Calculated properties

Formula, Case, Theory, Remark, non-dissociative adsorption energy (negative if bound) [eV]
"methylated amorphous SiO2 (a model of SiOCH), with 2.8 Si-CH3 and 1.4 OH per nm²", "Si(NCO)4 adsorbed, 1.45 nm² cell", rev-vdW-DF2//r²SCAN+rVV10, not checked against measurements; one patch of a glass that a learned potential made; the slab may have a lower form, -0.71
bare Ru(10-10), "bis(ethylcyclopentadienyl)ruthenium adsorbed on a full inhibitor layer of (dimethylamino)trimethylsilane (bound by SiMe3(NMe2) → SiC5H14N* + ½ H2; 2.2 per nm²), less one molecule per cell,, 0.92 nm² cell", r²SCAN+rVV10, not checked against measurements; crowded by its periodic images; its electronic state is in doubt; r2SCAN+rVV10's magnetism here may be an artefact, -1.43
"O-precovered W(110) (θ = 0.5 ML, threefold hollows, 2×1 structure)", "bis(ethylcyclopentadienyl)ruthenium adsorbed on a full inhibitor layer of (dimethylamino)trimethylsilane (bound by SiMe3(NMe2) → SiC3H9* + C2H6N*; 1.2 per nm²), less one molecule per cell,, cell footprint 1.70 nm²", r²SCAN+rVV10, not checked against measurements, -1.16
a-HfO2 (6.7 OH/nm²), "diethylzinc adsorbed on a full inhibitor layer of butanethiol (bound by BuSH + OH* → C4H9S* + H2O; 3.3 per nm²), less one molecule per cell,, cell footprint 1.19 nm²", HSE06-D3(BJ)//r²SCAN+rVV10, not checked against measurements; one patch of a glass that a learned potential made, -0.78
bare TiN(100) slab, "Mo(CO)6 adsorbed on a full inhibitor layer of N,N-dimethylaniline (bound by PhNMe2 → C8H10N* + ½ H2; 2.2 per nm²), less one molecule per cell,, cell footprint 1.78 nm²", rev-vdW-DF2//r²SCAN+rVV10, not checked against measurements; its electronic state is in doubt, -1.16
"β-Si3N4(0001) with 6.0 OH and 6.0 NH per nm², carrying the product of O-H* + Ru(EtCp)(dmpd) → O-Ru(EtCp)* + Hdmpd", "H2 adsorbed, 1.50 nm² cell", optB88-vdW//r²SCAN+rVV10, not checked against measurements; includes a rearrangement of the surface; the reference surface relaxed to a lower form; the slab has a lower form, -0.54
clean (111) facet of Cu, "HfCl4 adsorbed on a full inhibitor layer of butanoic acid (bound by nPrCOOH → C4H7O2* + ½ H2; 6.1 per nm²), less one molecule per cell,, cell footprint 1.48 nm²", optB88-vdW//r²SCAN+rVV10, not checked against measurements; it binds more strongly between the inhibitors, -0.46
clean (110) facet of Mo, "MoO2Cl2 adsorbed on a full inhibitor layer of octylphosphonic acid (bound by OctPO3H2 → PC8H18O3* + ½ H2; 5.9 per nm²), cell footprint 1.54 nm²", optB88-vdW//r²SCAN+rVV10, not checked against measurements, -0.65
4H-SiC(0001) slab with every top-layer silicon atom terminated by one hydrogen atom, "tricarbonyl(2,3-dimethylbutadiene)ruthenium adsorbed, cell footprint 0.98 nm²", optB88-vdW//r²SCAN+rVV10, not checked against measurements; on the hexagonally stacked one of this polytype's two terraces, -0.61
amorphous MoO3 with 4.1 OH per nm² (a model of molybdenum's native oxide), "bis(ethylcyclopentadienyl)ruthenium adsorbed on a full inhibitor layer of acetic acid (bound by AcOH + OH* → C2H3O2* + H2O; 4.1 per nm²), 1.46 nm² cell", HSE06-D3(BJ)//r²SCAN+rVV10, not checked against measurements; a structure isn't fully relaxed; its electronic state is in doubt; one patch of a glass that a learned potential made; the reference layer relaxed to a lower form, -0.75
Si(110) slab with one H adsorbed on each Si atom of the top layer, "GeCl4 adsorbed, cell footprint 1.25 nm²", HSE06-D3(BJ)//r²SCAN+rVV10, not checked against measurements, -0.43
"disordered RuO2 layer on Ru(0001), with 3.8 OH per nm² (a model of ruthenium's native oxide)", "tricarbonyl(1,3-cyclohexadiene)ruthenium adsorbed, 1.57 nm² cell", optB88-vdW//r²SCAN+rVV10, "not checked against measurements; a lower, reacted state exists; its electronic state is in doubt; one patch of a glass that a learned potential made", -1.06